DFT results

Formula & System & Theory & Remark & ¹⁷O C_Q [MHz] & Electric field gradient asymmetry parameter \\
\hline
amorphous InGaZnO4 (cooled at 270 K/ps) & O atom (bonded to 1 In, 1 Ga and 2 Zn; 3.09 Å from the defect) at interstitial H (charge -1; as H on metal; nearest metals Ga at 1.6 Å, Zn at 2.3 Å, Zn at 2.5 Å, In at 3.1 Å and Ga at 3.1 Å) & r2SCAN & such values missed their lab check; a learned potential made the glass; usually not the lowest form at this charge & 2.83 & 0.35 \\